Computed values

cubic TiSiO4 (titanium orthosilicate) (No. 216) / DFT-r2SCAN / rigidity modulus 28 GPa / Young's modulus E 77 GPa
monoclinic ordered MgSiAs1.5P0.5 (No. 5) / DFT-HSE06 / calculated energy band gap 1.8 eV
wurtzite zinc oxide, temperature: 300, carriers: electrons, doping: 19 / DFT-r2SCAN / electron drift mobility along the second-best axis at T = 300 K from AMSET 373 cm²/Vs / Fröhlich scattering fraction for electrons in the impurity-free crystal at 300 K 67 % / intrinsic electron–polar-phonon scattering rate at 300 K 15.7 per ps / electron mobility at n = 10¹⁹ cm⁻³ and 300 K (AMSET) 213 cm²/Vs / σ (AMSET, n_e = 10¹⁹ cm⁻³, T = 300 K) 341 S/cm / (S²σ)_max along the best-performing axis (n-type, T = 300 K, AMSET) 3.7 μW/(cm K²)
trigonal CeMnTeO6 (No. 163) / r2SCAN+U / enthalpy of formation -2.3 eV/atom
orthorhombic Nd2Co2Al (No. 71) / DFT-r2SCAN (remark: 4f moments left out) / highest magnetic moment on any atom 1.51 μ_B / net magnetization 0.27 T / magnitude of the spin polarisation of the Fermi-level density of states 9 % / min(E_non-FM) − E_FM 5 meV per magnetic atom
tetragonal Mg3CuAu4 (No. 123), (103) surface / DFT-r2SCAN / γ_surf 1.0 J/m²
tetragonal ordered Zr0.2Ti0.8Be (No. 123), (101) surface / r2SCAN+rVV10 / WF 4.1 eV
monoclinic TaTeS (No. 11) / vdW-DF3-opt2 / V/N 23 Å^3/atom
MnPd2 (Pnma) / r2SCAN, harmonic / r2SCAN wavenumber of the lowest Γ-point optical phonon (negative when imaginary) 62 cm⁻¹ / max. phonon frequency at q = 0 (r2SCAN, without NAC) 218 cm⁻¹ / lowest r2SCAN vibrational frequency among modes that double the unit cell (negative for an imaginary mode) 37 cm⁻¹ / frequency of the leading phonon instability in r²SCAN (negative, 0 if no mode is unstable) 0 cm⁻¹ / maximum phonon frequency (r2SCAN) 227 cm⁻¹ / average phonon frequency ⟨ω⟩ calculated with r2SCAN 150 cm⁻¹
Sr8Pd23HfO32 (I-4m2) / DFT-r2SCAN / rigidity modulus 68 GPa / Young's modulus E 181 GPa
rhombohedral Ac2CI2 (No. 166), (0001) surface / r2SCAN+rVV10 / γ_surf 0.1 J/m²
hexagonal Cu5Si (pentacopper silicide) (No. 189), (10-10) surface / DFT-r2SCAN / γ_surf 1.5 J/m²